We ran r2SCAN meta-GGA on tetragonal Ca2NbIr4Ge3 in P-4m2, No. 115 and found that its electrons per atom (filled shells, Nb 4d) is 4.2, its band centre from the Fermi level (filled shells, Nb 4d) is -3.14 eV, its electrons per atom (filled shells, Ir 5d) is 8.2, its band centre from the Fermi level (filled shells, Ir 5d) is -3.17 eV, its electrons per atom (filled shells, Ge 4s) is 1.4 and its band centre from the Fermi level (filled shells, Ge 4s) is -9.70 eV. When monoclinic Zr2TiSe4 in C2/m, No. 12 is calculated with r2SCAN meta-GGA, the electrons per atom (filled shells, Zr 4d) is 3.0, the electrons per atom (filled shells, Ti 3d) is 2.8, the band centre from the Fermi level (filled shells, Ti 3d) is -2.08 eV, the electrons per atom (filled shells, Se 4p) is 4.6 and the band centre from the Fermi level (filled shells, Se 4p) is -4.22 eV. When monoclinic In2SnBi2 in C2/m, No. 12 is calculated with r2SCAN+rVV10, the electrons per atom (filled shells, In 5s) is 1.5, the band centre from the Fermi level (filled shells, In 5s) is -4.58 eV, the electrons per atom (filled shells, In 5p) is 1.6, the electrons per atom (filled shells, Sn 5s) is 1.7, the band centre from the Fermi level (filled shells, Sn 5s) is -6.56 eV and the electrons per atom (filled shells, Sn 5p) is 2.3. We ran r2SCAN+rVV10 on monoclinic K2NpPuS4 in P2/m, No. 10 and found that its electrons per atom (filled shells, K 3p) is 6.0, its band centre from the valence band top (filled shells, K 3p) is -14.60 eV, its electrons per atom (filled shells, Np 6d) is 1.9, its electrons per atom (filled shells, Np 5f) is 4.2, its band centre from the valence band top (filled shells, Np 5f) is -0.75 eV and its electrons per atom (filled shells, Pu 6d) is 2.0. When orthorhombic Y3InGa in Fmm2, No. 42 is calculated with r2SCAN meta-GGA, the electrons per atom (filled shells, Y 4d) is 1.9, the band centre from the Fermi level (filled shells, Y 4d) is -1.49 eV, the electrons per atom (filled shells, In 5s) is 1.1, the band centre from the Fermi level (filled shells, In 5s) is -5.67 eV, the electrons per atom (filled shells, In 5p) is 2.5 and the band centre from the Fermi level (filled shells, In 5p) is -1.59 eV. We ran r2SCAN meta-GGA on cubic Zr4Co7Ge6 in Im-3m, No. 229 and found that its electrons per atom (filled shells, Ge 4p) is 3.0 and its band centre from the Fermi level (filled shells, Ge 4p) is -3.88 eV. When rhombohedral LaNb2Ni9 in R-3m, No. 166 is calculated with r2SCAN meta-GGA, the electrons per atom (filled shells, La 5d) is 2.7, the band centre from the Fermi level (filled shells, La 5d) is -2.94 eV, the electrons per atom (filled shells, La 4f) is 0.3, the band centre from the Fermi level (filled shells, La 4f) is -1.90 eV, the electrons per atom (filled shells, Nb 4d) is 4.3 and the band centre from the Fermi level (filled shells, Nb 4d) is -2.66 eV. When tetragonal LaMgAu2Zn in I-4m2, No. 119 is calculated with r2SCAN meta-GGA, the electrons per atom (filled shells, Zn 3d) is 10 and the band centre from the Fermi level (filled shells, Zn 3d) is -7.49 eV. When cubic perovskite BaZrO3 is calculated with r2SCAN meta-GGA, the electrons per atom (filled shells, Ba 5p) is 5.9, the band centre from the valence band top (filled shells, Ba 5p) is -10.63 eV, the electrons per atom (filled shells, Zr 4d) is 1.8, the band centre from the valence band top (filled shells, Zr 4d) is -2.70 eV, the electrons per atom (filled shells, O 2p) is 5.1 and the band centre from the valence band top (filled shells, O 2p) is -1.66 eV. When triclinic C17H11LaO11 in P-1, No. 2 is calculated with r2SCAN+rVV10, the electrons per atom (filled shells, C 2p) is 2.5, the band centre from the valence band top (filled shells, C 2p) is -5.09 eV, the electrons per atom (filled shells, O 2p) is 4.6 and the band centre from the valence band top (filled shells, O 2p) is -3.67 eV. When FeRhIrZn in F-43m is calculated with r2SCAN meta-GGA, the electrons per atom (filled shells, Fe 3d) is 6.4, the band centre from the Fermi level (filled shells, Fe 3d) is -3.54 eV, the electrons per atom (filled shells, Rh 4d) is 8.5, the band centre from the Fermi level (filled shells, Rh 4d) is -2.48 eV, the electrons per atom (filled shells, Ir 5d) is 8.3 and the band centre from the Fermi level (filled shells, Ir 5d) is -2.63 eV. We ran r2SCAN meta-GGA on tetragonal Sr2Pd4AuGa3 in P-4m2, No. 115 and found that its electrons per atom (filled shells, Ga 4p) is 2.3 and its band centre from the Fermi level (filled shells, Ga 4p) is -2.74 eV. We ran r2SCAN+rVV10 on monoclinic HgIn3F3 in P21/m, No. 11 and found that its electrons per atom (filled shells, Hg 5d) is 9.9, its band centre from the Fermi level (filled shells, Hg 5d) is -7.65 eV, its electrons per atom (filled shells, In 5s) is 1.4, its band centre from the Fermi level (filled shells, In 5s) is -4.33 eV, its electrons per atom (filled shells, In 5p) is 1.1 and its band centre from the Fermi level (filled shells, In 5p) is -4.60 eV. We ran r2SCAN+rVV10 on monoclinic C12H8N2O4S in C2/c, No. 15 and found that its electrons per atom (filled shells, N 2p) is 1.9, its band centre from the valence band top (filled shells, N 2p) is -8.21 eV, its electrons per atom (filled shells, S 3p) is 3.8 and its band centre from the valence band top (filled shells, S 3p) is -2.90 eV. When monoclinic CePt2In2 in P21/m, No. 11 is calculated with r2SCAN meta-GGA, the electrons per atom (filled shells, In 5s) is 1.1, the band centre from the Fermi level (filled shells, In 5s) is -6.05 eV, the electrons per atom (filled shells, In 5p) is 2.0 and the band centre from the Fermi level (filled shells, In 5p) is -3.27 eV. When triclinic CuFe(PO4)2 in P1, No. 1 is calculated with r2SCAN+U, the electrons per atom (filled shells, O 2p) is 5.0 and the band centre from the Fermi level (filled shells, O 2p) is -3.04 eV. We ran r2SCAN meta-GGA on SrLaPdAg in Amm2 and found that its electrons per atom (filled shells, La 5d) is 2.2, its band centre from the Fermi level (filled shells, La 5d) is -1.85 eV, its electrons per atom (filled shells, La 4f) is 0.1, its band centre from the Fermi level (filled shells, La 4f) is -1.93 eV, its electrons per atom (filled shells, Pd 4d) is 9.4 and its band centre from the Fermi level (filled shells, Pd 4d) is -3.04 eV. We ran r2SCAN meta-GGA on hexagonal Zr6CoGa2H10 in P-62c, No. 190 and found that its electrons per atom (filled shells, Zr 4d) is 3.1, its band centre from the Fermi level (filled shells, Zr 4d) is -3.02 eV, its electrons per atom (filled shells, Co 3d) is 7.9, its band centre from the Fermi level (filled shells, Co 3d) is -2.47 eV, its electrons per atom (filled shells, Ga 4s) is 1.2 and its band centre from the Fermi level (filled shells, Ga 4s) is -6.55 eV. We ran r2SCAN meta-GGA on Y3Rh2AgIn3 in P-62m and found that its electrons per atom (filled shells, In 5s) is 1.2, its band centre from the Fermi level (filled shells, In 5s) is -5.92 eV, its electrons per atom (filled shells, In 5p) is 2.3 and its band centre from the Fermi level (filled shells, In 5p) is -2.44 eV. When orthorhombic CaCu2In5 in Immm, No. 71 is calculated with r2SCAN meta-GGA, the electrons per atom (filled shells, Cu 3d) is 9.7, the band centre from the Fermi level (filled shells, Cu 3d) is -3.52 eV, the electrons per atom (filled shells, In 5s) is 1.2, the band centre from the Fermi level (filled shells, In 5s) is -5.73 eV, the electrons per atom (filled shells, In 5p) is 2.3 and the band centre from the Fermi level (filled shells, In 5p) is -3.47 eV. We ran r2SCAN meta-GGA on hexagonal Eu3AlVS7 in P63, No. 173 and found that its electrons per atom (filled shells, S 3p) is 4.7 and its band centre from the Fermi level (filled shells, S 3p) is -2.49 eV. When trigonal CsFeIrO6 in P312, No. 149 is calculated with r2SCAN+U, the electrons per atom (filled shells, Cs 5p) is 6.0, the band centre from the Fermi level (filled shells, Cs 5p) is -6.35 eV, the electrons per atom (filled shells, Fe 3d) is 5.6, the band centre from the Fermi level (filled shells, Fe 3d) is -5.69 eV, the electrons per atom (filled shells, Ir 5d) is 5.7 and the band centre from the Fermi level (filled shells, Ir 5d) is -6.32 eV. We ran r2SCAN meta-GGA on triclinic Ba3As2O6 in P-1, No. 2 and found that its electrons per atom (filled shells, O 2p) is 5.2 and its band centre from the valence band top (filled shells, O 2p) is -2.61 eV. When α-CsSO2F in Pnma is calculated with r2SCAN meta-GGA, the electrons per atom (filled shells, Cs 5p) is 6.0, the band centre from the valence band top (filled shells, Cs 5p) is -6.00 eV, the electrons per atom (filled shells, S 3p) is 2.1, the band centre from the valence band top (filled shells, S 3p) is -4.95 eV, the electrons per atom (filled shells, O 2p) is 4.9 and the band centre from the valence band top (filled shells, O 2p) is -2.83 eV. We ran r2SCAN meta-GGA on triclinic TlGeTaS5 in P-1, No. 2 and found that its electrons per atom (filled shells, Ta 5d) is 3.5, its electrons per atom (filled shells, S 3p) is 4.5 and its band centre from the valence band top (filled shells, S 3p) is -2.17 eV. We ran r2SCAN meta-GGA on Ti2Mn2Ir2AlSi in P-4m2 and found that its electrons per atom (filled shells, Al 3p) is 2.5, its band centre from the Fermi level (filled shells, Al 3p) is -3.93 eV, its electrons per atom (filled shells, Si 3p) is 3.0 and its band centre from the Fermi level (filled shells, Si 3p) is -4.85 eV. When Sr8Ag2In in C2/m is calculated with r2SCAN meta-GGA, the electrons per atom (filled shells, Ag 4d) is 9.9, the band centre from the Fermi level (filled shells, Ag 4d) is -4.96 eV, the electrons per atom (filled shells, In 5s) is 1.7, the band centre from the Fermi level (filled shells, In 5s) is -4.93 eV, the electrons per atom (filled shells, In 5p) is 3.7 and the band centre from the Fermi level (filled shells, In 5p) is -0.93 eV. We ran r2SCAN+rVV10 on rhombohedral Sr8PdN4 in R-3m, No. 166 and found that its electrons per atom (filled shells, Pd 4d) is 9.8, its band centre from the Fermi level (filled shells, Pd 4d) is -2.32 eV, its electrons per atom (filled shells, N 2p) is 4.8 and its band centre from the Fermi level (filled shells, N 2p) is -1.41 eV. When Nb2Fe2BiSb in Pm is calculated with r2SCAN meta-GGA, the electrons per atom (filled shells, Nb 4d) is 4.3, the band centre from the valence band top (filled shells, Nb 4d) is -2.14 eV, the electrons per atom (filled shells, Fe 3d) is 7.1, the band centre from the valence band top (filled shells, Fe 3d) is -1.29 eV, the electrons per atom (filled shells, Bi 6s) is 1.5 and the band centre from the valence band top (filled shells, Bi 6s) is -11.76 eV. When monoclinic Ba3Sr2Pt2 in C2/m, No. 12 is calculated with r2SCAN meta-GGA, the electrons per atom (filled shells, Ba 5p) is 6.0, the band centre from the Fermi level (filled shells, Ba 5p) is -14.40 eV, the electrons per atom (filled shells, Pt 5d) is 9.5 and the band centre from the Fermi level (filled shells, Pt 5d) is -2.86 eV. We ran r2SCAN meta-GGA on tetragonal Mg2PdSn in P4/mmm, No. 123 and found that its electrons per atom (filled shells, Pd 4d) is 9.7, its band centre from the Fermi level (filled shells, Pd 4d) is -3.38 eV, its electrons per atom (filled shells, Sn 5s) is 1.7, its band centre from the Fermi level (filled shells, Sn 5s) is -7.31 eV, its electrons per atom (filled shells, Sn 5p) is 3.3 and its band centre from the Fermi level (filled shells, Sn 5p) is -3.23 eV. When AuZn8 in I4/mmm is calculated with r2SCAN meta-GGA, the electrons per atom (filled shells, Au 5d) is 9.8, the band centre from the Fermi level (filled shells, Au 5d) is -5.52 eV, the electrons per atom (filled shells, Zn 3d) is 10 and the band centre from the Fermi level (filled shells, Zn 3d) is -8.02 eV.